Calculated properties

formula & system & theory & remark & log10 of the net rate per site in s⁻¹, ignoring competing reactions (150 °C) & log10 of the net rate per site in s⁻¹, ignoring competing reactions (250 °C) & log10 of the net rate per site in s⁻¹, ignoring competing reactions (350 °C) & log10 of the net rate per site in s⁻¹, ignoring competing reactions (450 °C) \\
\hline
a-SiO$_2$ slab with 4.1 surface OH per nm² & reaction AcOH → OAc* + H* (by O-H scission, opening one of the surface's Si-O bonds; AcOH = acetic acid), surface cell area 1.45 nm², p = 10 Pa & transition-state theory on ωB97M-V//r2SCAN+rVV10 & r2SCAN+rVV10 missed its lab check on sticking probabilities; a lower path may exist; one patch of a glass that a learned potential made; the product can fall back, so it assumes a further step that takes 1 s; the slab has a lower form; with estimated vibrations & -7.5 & -6.4 & -7.0 & -8.0 \\